{"compound": "hydroxylated α-Al₂O₃(0001) with 15.3 bridging OH/nm²", "system": "reaction O-H* + HfCl4 → O-HfCl3* + HCl (first ligand exchange), 1.37 nm² cell", "method": "HSE06-D3(BJ)//r²SCAN+rVV10", "remark": "r2SCAN+rVV10 missed its lab check on barriers", "activation energy from the adsorbed state [eV]": 1.15, "TS energy vs. separated reactants [eV]": -1.79}
{"compound": "Si(100)-(2×1) slab, one OH plus one H per dimer, every OH on the same row side", "system": "etch step (*Si)2(*SiH)Si(OH) + H2O(g) + H2O(g) → (*Si)2Si(OH)2 + *SiH2 + H2O(g) (H2O breaking the Si-Si dimer bond, with a second H2O as the proton's relay), 1.18 nm² cell", "method": "transition-state theory on r²SCAN+rVV10", "remark": "this method missed its lab check on barriers; a higher saddle may lie on the way", "log10 of the rate constant (s⁻¹) from the adsorbed state at 25 °C": -14.5, "log10 of the rate constant (s⁻¹) from the adsorbed state at 250 °C": -3.2, "log10 of the rate constant (s⁻¹) from the adsorbed state at 600 °C": 2.7}
{"compound": "single K atom inserted into the a-Si:H network at 10 at.% H", "system": "charge +1, Fermi level at mid-gap, mean over cells' lowest sites", "method": "PBEsol on r²SCAN geometries", "remark": "not checked against measurements; a learned potential made the glass; the glass settled further in some cells; this method may prefer other sites", "solution energy with respect to elemental bulk K [eV]": -1.26, "solution energy relative to a free K atom [eV]": -2.19}
{"compound": "Co", "space_group": "Fm3̄m", "system": "cleavage fracture on (100) planes, cut between atomic planes 1.73 Å apart", "method": "PBEsol", "remark": "not checked against measurements", "relaxed work of separation W_sep in the 1×1 surface cell (both surfaces combined) [J m⁻²]": 5.92, "ideal work of separation W_sep to create two unrelaxed surfaces [J m⁻²]": 5.99, "σ_max of the rigid traction–separation curve [GPa]": 39.0, "displacement jump at peak traction [angstrom]": 0.64, "rigid separation energy per cut bond [eV]": 0.56}
{"compound": "dissociative electron capture by gaseous WOCl₃ to give WCl₃⁻ and atomic oxygen", "method": "B2GP-PLYP-D3(BJ)//ωB97X-D3(BJ)", "remark": "not checked against measurements", "thermochemical onset at 0 K [eV]": 5.53}
{"compound": "splitting of the Si–O linkage of Si(NH₂)₂(OH)-OSiH₃ (a molecular model of silicon oxynitride) by HF acting with the H₃O⁺ cation in aqueous media", "system": "3 further explicit waters, etchant at 1 mol/L, its parts already together, associative path", "method": "ωB97M-V/C-PCM//B3LYP-D4", "remark": "this method missed its lab check", "ΔG(separated reactants → reactant complex) at 25 °C [kJ mol⁻¹]": -31.8, "ΔG_TS1 vs. isolated reactants (Si–F bond making plus 2 H transfers, T = 25 °C) [kJ mol⁻¹]": -16.9, "free energy of intermediate 1 (adduct) at 25 °C with respect to the separated reactants [kJ mol⁻¹]": -70.2, "ΔG(TS2, 2 H transfers) vs. separated reactants at 25 °C [kJ mol⁻¹]": -63.9, "Gibbs free energy of the second intermediate (adduct) relative to the separated reactants at 25 °C [kJ mol⁻¹]": -119.9, "ΔG‡ for Si-O bond formation via TS3 measured from the separated reactants at 25 °C [kJ mol⁻¹]": -94.9}
{"compound": "the gas-phase dissociation AlH(SH)⁻ → AlH + SH⁻", "method": "ωB97M-V//ωB97X-D3(BJ)", "remark": "not checked against measurements", "fragmentation energy at 0 K [eV]": 1.81}
{"compound": "α-quartz SiO2(0001) with 9.7 geminal silanols per nm²", "system": "etch step (*O)2SiF(OH) + HF(g) + H2O(g) → (*O)SiF2(OH) + *OH + H2O(g) (HF breaking the Si-O back bond, with H2O as the proton's relay), 1.44 nm² cell", "method": "r²SCAN+rVV10", "remark": "this method missed its lab check on barriers; a higher saddle may lie on the way; the saddle covers only a later part of the step; the saddle covers only part of the step", "reverse activation energy from the adsorbed products [eV]": 0.65}
{"compound": "tetragonal polymorph of ZrO₂ (P42/nmc) with 3.12% of its cation sites taken by Y and 3.12% by V", "system": "stress-free, one quasi-random Zr30YVO64 cell", "method": "r²SCAN+rVV10", "mean Z* of Y [e]": 4.03, "mean Z* of Zr [e]": 5.46, "mean Z* of V [e]": 4.80, "mean Z* of O [e]": -2.70}
{"compound": "reaction Ti(cyclo[CCHCHCHCH])(Cp)* → Ti(Cp)* + cyclo[CCHCHCHCH]* on Si-terminated C54-TiSi2(111)", "method": "r²SCAN+rVV10//rev-vdW-DF2", "remark": "this method puts whole depositions too far uphill; the surface itself rearranges", "ΔEr (each adsorbed species calculated separately) [eV]": 0.01}
{"compound": "rutile SnO₂", "space_group": "P4₂/mnm", "system": "Au_Sn, charge +1, no free-carrier scattering, 1e20 defects/cm³, 300 K, relaxation-time approximation", "method": "r²SCAN + T-matrix and Boltzmann transport", "remark": "this method missed its lab check on dopants that give free carriers; the defect's scattering is probably a little low", "50% accumulation frequency of the lattice thermal conductivity [THz]": 2.8, "mean free path below which phonons carry 50% of the heat [nm]": 80}
{"compound": "the gas-phase dissociative ionization e⁻ + Ru(allyl)(CO)2 → Ru(CO)2 + allyl⁺ + 2 e⁻", "method": "PBE0-D3(BJ)//ωB97X-D3(BJ)", "remark": "not checked against measurements", "thermochemical onset at 0 K [eV]": 11.33}
{"compound": "amorphous indium-gallium oxide (1:1 In:Ga)", "system": "O atom (bonded to 1 In and 2 Ga; 2.78 Å from the defect) at an O vacancy holding two H (charge 0; as two H on metals; the missing O was bonded to 2 In and 1 Ga; nearest metals Ga at 1.9 Å, In at 2.1 Å, In at 2.2 Å, Ga at 3.6 Å and In at 3.7 Å)", "method": "LAK on r²SCAN geometries", "remark": "such values missed their lab check; a learned potential made the glass", "C_Q(¹⁷O) [MHz]": 4.74}
{"compound": "CH₃Cl(ads) on CoSi₂(110) with Co/Si termination", "method": "RPBE//rev-vdW-DF2", "remark": "the same calculation in rev-vdW-DF2 missed its lab check", "surface binding energy of the adsorbate, Eb (negative if bound) [eV]": -0.02, "E_f [CH₄(g)/HCl(g)/H₂(g) reference] [eV]": 0.91}
{"compound": "Ta", "space_group": "Im3̄m", "system": "suspended (110)-oriented film, 0.7 nm in thickness,, 3 atomic layers, with 6.5 N atoms/nm² adsorbed in an ordered layer on the top face", "method": "r2SCAN", "remark": "this method missed its lab check on elements' work functions", "average work function of the top and bottom surfaces [eV]": 4.70}
{"compound": "InGaZnO₄ (amorphous, low density, 4.75 g/cm³)", "system": "Ga atom (neighbours O at 1.86, 1.86 and 1.86 Å; H at 1.54 Å; nearest metal Zn at 3.16 Å; 1.54 Å from the defect) at an O vacancy holding two H (charge 0; as two H on metals; the missing O was bonded to 2 In, 1 Ga and 1 Zn; nearest metals Zn at 2.0 Å, Ga at 2.4 Å, In at 2.5 Å, In at 2.5 Å and Ga at 3.3 Å)", "method": "r²SCAN ΔSCF", "remark": "not checked against measurements; a learned potential made the glass", "core-electron binding energy shift ΔCEBE of Ga 2p from the Ga mean in the defect-free film [eV]": -0.24}
{"compound": "gaseous IrI⁺", "system": "quartet, cation of: iridium monoiodide", "method": "ωB97X-D3(BJ)", "remark": "the ion may have a lower form", "iridium–iodine distance [angstrom]": 2.370}
{"compound": "In2O3 (Ia-3) with Si on 3.12% of the In sites (9.5×10²⁰ cm⁻³)", "system": "periodic array of neutral dopants, site beside 6 O, at the undoped r2SCAN lattice, site symmetry -3, no spin-orbit coupling", "method": "HSE06 on r²SCAN geometries", "remark": "not checked against measurements; another form is close in energy, and other methods may prefer it", "change in VBM energy due to doping, with the host atom cores as reference [eV]": 0.019, "spectral weight retained by the valence band edge [%]": 87, "VBM weight on Si [%]": 0.0, "doping-induced conduction band edge shift (aligned at the host cores) [eV]": -0.165, "CBM spectral weight [%]": 98, "atom-projected weight of Si at the conduction band edge EC [%]": 1.1}
{"compound": "wurtzite-structure GaN with 16.7% of its cation sites occupied by B", "system": "(0001) film at +2% biaxial strain, one quasi-random Ga40B8N48 cell, lowest unconstrained path found for polarization reversal in 48 formula units", "method": "PBEsol", "remark": "not checked against measurements", "ΔEsw (switching barrier) [meV per formula unit]": 95.2}
{"compound": "an adlayer of CH2CHCH2 on Mo(111)", "system": "1.2 nm² cell", "method": "optB88-vdW//rev-vdW-DF2", "remark": "a forced packing, past saturation", "adlayer formation energy per adsorbate at 6.7/nm², with gaseous CH₄ and H₂ as reference states [eV]": 2.59}
{"compound": "rutile cell of 16 TiO₂ formula units with 2 Ti replaced with Al and 1 O atom removed", "system": "lowest arrangement found, (110) film clamped to the lattice of MoO2, space group C2, the ideal rutile cell's axes a ≤ b, single domain at 0 K and fixed strain", "method": "r²SCAN+rVV10 with PBEsol's Born charges and ε∞", "remark": "this method missed its lab check; the rutile cell can't hold a distortion that may lower it; functionals disagree on whether it's polar; for one orientation of the dopants; undoped rutile TiO2 comes out much too soft", "out-of-plane dielectric constant between fields of ±1 MV/cm": 52.0, "induced polarization along the film normal at E = 1 MV/cm (stiffer bias polarity) [μC/cm2]": 4.51, "energy-storage density W at 1 MV/cm normal to the film in the stiffer sense [J/cm³]": 2.21}
{"compound": "w-AlN", "system": "nearest-neighbor Vac_N–Mg_Al pair, charge +2", "method": "r2SCAN", "remark": "such values missed their lab check, which had only other elements", "mean initial-state Al 2p binding energy shift of 2 atoms at 2.9 Å from the defect centre, relative to the pristine crystal [eV]": 1.74, "initial-state chemical shift of the aluminum 2p binding energy for one atom 3.1 Å from the centre of the defect, referenced to the perfect lattice [eV]": 1.39, "mean initial-state Al 2p binding energy shift of 2 atoms at 3.2 Å from the defect centre, relative to the pristine crystal [eV]": 0.51, "mean initial-state Al 2p binding energy shift of 2 atoms at 3.6 Å from the defect centre, relative to the pristine crystal [eV]": 0.50, "mean initial-state Al 2p binding energy shift of 2 atoms at 3.8 Å from the defect centre, relative to the pristine crystal [eV]": 0.45}
{"compound": "gaseous Co(O)H2⁻", "system": "triplet, anion of: dihydridooxocobalt", "method": "ωB97X-D3(BJ)", "remark": "a ground state's spin is unsure", "Hirshfeld charge on Co [e]": -0.09, "Hirshfeld charge on O [e]": -0.55, "min. signed Hirshfeld charge on one H atom [e]": -0.24, "maximum H partial atomic charge (Hirshfeld) [e]": -0.12, "spin population (Hirshfeld) of the cobalt atom": 1.77, "spin population (Hirshfeld) of the oxygen atom": 0.28}
{"compound": "beta-Si₃N₄", "space_group": "P6₃/m", "system": "Ptᵢ, net spin 1 μB at charge -1 and 0 μB at charge -2", "method": "HSE06", "remark": "one charge is never the lowest (negative U); such values missed their lab check", "Franck–Condon shift dFC in charge state -1, from the geometry of charge state -2 [eV]": 0.87, "dimensionless Huang–Rhys coupling constant S for the defect relaxing in charge state -1 from its charge -2 geometry": 15, "effective vibrational energy ħΩ of the charge -1 state along the -1/-2 configuration coordinate [meV]": 51, "Franck–Condon shift dFC in charge state -2, from the geometry of charge state -1 [eV]": 0.92, "dimensionless Huang–Rhys coupling constant S for the defect relaxing in charge state -2 from its charge -1 geometry": 15, "effective vibrational energy ħΩ of the charge -2 state along the -1/-2 configuration coordinate [meV]": 55}